amorphous SiO₂ surface with OH at an areal density of 4.1 nm⁻², C atom (in C7H20NSi, which has no bond to the surface; bonded to 3 H and C; one of 2 alike) of reacted SiMe3(NEt2) (turned into C7H20NSi (with H from the slab, with no bond to the surface)), θ = 0.69 nm⁻² / r²SCAN on r²SCAN+rVV10 geometries (remark: one small patch, and a learned potential made the glass; the surface is metastable, as it has a lower form; other products may be lower) / Bader effective charge of carbon in the ground state 0.00 e / Q_Bader of C (final state, incl. core-hole charge) -1.09 e / screening electrons gained by the adsorbate with the core hole (Bader count, which overstates charge transfer) 0.05 / CLS_max − CLS_min for C 1s over like atoms (initial state) 0.34 eV